| Crystal | Space group | Functional | Result |
|---|---|---|---|
| Hf2GeN2I4 | No. 6 | r2SCAN+D4 | ρ_calc 6.30 g/cm³; energy above the convex hull of competing phases 56 meV atom⁻¹ |
| Ba5Zr5Ge2S19 | P21/m | r2SCAN+rVV10 | ρ_calc 4.17 g/cm³; energy above the convex hull of competing phases 28 meV atom⁻¹; atomisation energy per atom 5.27 eV atom⁻¹ |